Q: What does GGA-PBE give for GaAlN2 (#160) (+3% biaxial strain in the (0001) plane, other dimensions held) (remark: without LO-TO splitting)?
A: The highest zone-center phonon is 659 cm-1.

Q: What does MACE-MPA-0 (machine-learned potential) give for La3YN (Pm-3m) (on the lattice of La3InN)?
A: The lowest optical phonon at the zone centre (negative if imaginary) is 48.62 cm⁻¹.

Q: What does GGA-PBE give for PbCdTe2 (#123) (at 1.5 GPa)?
A: The volume is 30.8 Å³/atom.

Task: estimate the r2SCAN+D3(BJ)-ATM result for InAl2Sb3 (#1) (+3% uniaxial strain along [001]).
Answer: volume 31.3 Å³/atom

Task: estimate the rev-vdW-DF2 result for ScGe2SbTe5 (#156) (-1% biaxial strain in the (0001) plane).
Answer: energy relative to the unstrained cell 1.515 meV/atom and mean in-plane stress, positive in tension -0.852 GPa

Task: estimate the GGA-PBEsol result for B2NSb (P3m1).
Answer: density of states within about 0.2 eV of the Fermi level 0.251 states/eV per atom and mean Fermi velocity 4.180 10⁵ m/s

Task: estimate the revPBE result for TaMoCo6 (P-6m2) (-2.25% biaxial strain in the (0001) plane, other dimensions held).
Answer: density of states within about 0.2 eV of the Fermi level 0.940 states/eV per atom

Q: What does GGA-PBEsol give for Ba3NP (#221)?
A: The longitudinal speed of sound in a polycrystal is 4.032 km/s, the transverse speed of sound in a polycrystal is 2.372 km/s and the elastic Debye temperature is 249.5 K.

Q: What does GGA-PBEsol give for SrCaTiSnO6 (#99)?
A: The volume is 12.5 Å³/atom.

Q: What does GGA-PBEsol give for Na2LiS3 (#38) (-1% biaxial strain in the (001) plane)?
A: The longest distance from S to its first shell of neighbours is 2.151 Å and the strain normal to the (001) plane is 0.659 %.

Q: What does r²SCAN give for a two-dimensional crystal of SnGeS2 (on the lattice of SnGeSe2) (remark: doubtful)?
A: The ionization potential is 5.61 eV.

Q: What does GGA-PBEsol give for SnGeSi (Pmm2) (+0.75% uniaxial strain along [001])?
A: The density of states within about 0.4 eV of the Fermi level is 0.113 states/eV per atom, the energy relative to the unstrained cell is 0.319 meV/atom and the uniaxial stress, positive in tension is 0.480 GPa.

Q: What does GGA-PBEsol give for Si6C5Ge (#8) (-4.5% biaxial strain in the (010) plane) (remark: doubtful)?
A: The energy relative to the unstrained cell is 67.12 meV/atom.

Q: What does PET-OMat-S (machine-learned potential) give for PbSiGe2 (#160) (-2% uniaxial strain along [1-100])?
A: The volume is 27.1 Å³/atom.

Task: estimate the rev-vdW-DF2 result for AlBN2 (P3m1).
Answer: hole mass (harmonic mean over directions) 0.999 m_e

Task: estimate the PET-OMat-S (machine-learned potential) result for PdPtCo2O4 (#12).
Answer: bulk modulus 188 GPa

Q: What does rev-vdW-DF2 give for GeSnSe2 (P4mm)?
A: The formation energy is -0.18 eV/atom.

Task: estimate the SevenNet-0 (machine-learned potential) result for Mo6PtAl (#200).
Answer: bulk modulus 256 GPa

Q: What does GGA-PBEsol give for GaAl3N4 (P-4m2) (-3.6% biaxial strain in the (110) plane, other dimensions held)?
A: The energy relative to the unstrained cell is 41.39 meV/atom and the mean in-plane stress, positive in tension is -18.35 GPa.

Task: estimate the LDA result for Na3ZnCl5 (#140).
Answer: electron effective mass 0.37 m_e

Task: estimate the r2SCAN+rVV10 result for AlB3N2As2 (#156).
Answer: density 3.906 g/cm³, mean distance to the nearest neighbour 1.902 Å, lattice constant a 2.620 Å, lattice constant c 16.97 Å and mean distance from the As site to its first shell of neighbours 2.666 Å

Q: What does GGA-PBEsol give for Al3As2Sb (P3m1) (+1.5% biaxial strain in the (10-10) plane, other dimensions held)?
A: The lowest optical phonon at the zone centre (negative if imaginary) is 52.75 cm⁻¹.

Q: What does LDA give for PbCNi3 (#221) (on the lattice of MgCNi3)?
A: The largest spin moment on one atom is 0.000 μB, the Poisson's ratio (Hill average) is 0.379, the longitudinal speed of sound in a polycrystal is 5.827 km/s, the transverse speed of sound in a polycrystal is 2.570 km/s and the elastic Debye temperature is 395.2 K.

Q: What does GGA-PBE give for fcc Ir?
A: The density of states within about 0.2 eV of the Fermi level is 0.926 states/eV per atom and the mean Fermi velocity is 7.824 10⁵ m/s.